crystal, symmetry, case, method, remark, result
trigonal Al6Cu3Ru, "P3m1, #156", "neutral Al monovacancy (V_Al) (site 3 of 6), 30-atom cell", hybrid DFT (HSE06), -, density of states within about 0.4 eV of the Fermi energy 0.236 states/eV per atom
tetragonal GaPd6Zr, "P4/mmm, #123", "Cu incorporated on the Pd sublattice (Cu_Pd) (next to 2 Ga, 8 Pd and 2 Zr), 1 in 24", DFT (r2SCAN), -, substitutional energy 0.4 eV
rhombohedral La2GeI2, "R-3m, #166", "two-dimensional structure, 2 layers", PBEsol+D3(BJ), -, E_vac − E_VBM 4.7 eV
orthorhombic CdCu2SiS2Te2, "Fmm2, #42", "(110) slab, 14.4 Å film", hybrid DFT (HSE06), -, E_vac − E_CBM 3.9 eV
monoclinic Sr6N2OF3, "C2/m, #12", -, SevenNet-0 (machine-learned potential), -, atomic volume 19 Å³ per atom
orthorhombic ordered Zr0.6Ti0.4N, "Immm, #71", "(010) slab, 6.7 Å film", DFT (r2SCAN), doubtful, density of states within about 0.2 eV of the Fermi energy 0.435 states/eV per atom
orthorhombic MnNa2Br2Cl2, "Pmm2, #25", -, DFT-LDA, -, largest local magnetic moment (spin contribution) 4.302 μ_B
orthorhombic In7N2PAs4, "Imm2, #44", -, DFT (PBEsol), -, B_0 71 GPa
tetragonal GaRuZrSc, "P4mm, #99", "neutral Zr on the Ga site (Zr_Ga), 32-atom cell, from the pure elements", DFT (PBEsol), -, defect formation energy 1.7 eV
LiIrPb2O6, R3, -, DFT (r2SCAN), -, density of states within about 0.4 eV of the Fermi energy 0.364 states/eV per atom
hexagonal Al2PtIrMg4, "P-6m2, #187", "(11-20) slab, 8.6 Å film", SG4, doubtful: it includes the strain energy of another functional's geometry, γ_surf 1.5 J/m²
monoclinic LaNa2SbTe3S, "Pm, #6", -, r2SCAN+D3(BJ)-ATM, doubtful: the cell and its end members may not have kept one structure, mixing energy relative to Na2LaSbTe4 and Na2LaSbS4 in the P2/m structure -3.324 meV per atom
MgPt2Si2, C2/m, "(010) surface, 10.3 Å film", WC, -, WF 4.5 eV
tetragonal Rh3BSn, "P4/mbm, #127", -, SevenNet-0 (machine-learned potential), -, modulus of rigidity (Hill average) 35.03 GPa; Hill-averaged Young's modulus 98.40 GPa; elastic modulus C11 214.8 GPa; elastic modulus C12 164.8 GPa; elastic modulus C13 136.8 GPa; elastic modulus C33 243.6 GPa
hexagonal RuTa2N3, "P-62m, #189", "(10-10) slab, 13.3 Å film", HSE12, doubtful: it includes the strain energy of another functional's geometry, γ_surf 3.4 J/m²
cubic CoIrGe2, "Fm-3m, #225", "(110) slab, 8.5 Å film", optB86b-vdW+SOC, doubtful, WF 4.8 eV
BeHg2PbS4, P-42m, -, hybrid DFT (HSE06), doubtful: it includes the strain energy of another functional's geometry, formation energy -0.4 eV per atom
tetragonal Ga3NiSr, "I4mm, #107", "neutral Ga monovacancy (V_Ga) (5-fold site), 25-atom cell", DFT (r2SCAN), -, mean radial displacement of the defect's first coordination shell (positive outward) 0.338 Å; displacement d_max of the most displaced host atom 0.338 Å
tetragonal ZnAcAsO, "P4/nmm, #129", "(100) slab, 8.3 Å film", rSCAN, -, E_vac − E_CBM 2.4 eV
monoclinic Al4BaSe7, "Pc, #7", "neutral native Se interstitial (Se_i), 24-atom cell", DD-r2SCANH, -, calculated width of the largest electronic gap close to E_F 3.101 eV; calculated HOMO-LUMO energy gap ΔE_HL 3.101 eV
triclinic Rh3Ir2, "P-1, #2", "neutral Rh monovacancy (V_Rh) (site 1 of 3), 30-atom cell, Rh-rich", DFT (r2SCAN), -, defect formation energy 1.9 eV
HfSn3O8, P2, "neutral H interstitial, 24-atom cell, from the pure elements", hybrid DFT (HSE06), doubtful: it includes the strain energy of another functional's geometry, defect formation energy 1.7 eV
tetragonal ordered HfTa0.5Nb0.5N, "P4mm, #99", -, hybrid DFT (HSE06), -, density of states within about 0.4 eV of the Fermi energy 0.338 states/eV per atom; mixing energy relative to HfNbN and HfTaN in the P4/nmm structure -1.843 meV per atom
cubic BiAgMg, "F-43m, #216", "(110) slab, 16.4 Å film", hybrid DFT (HSE06), -, calculated band gap 0.0 eV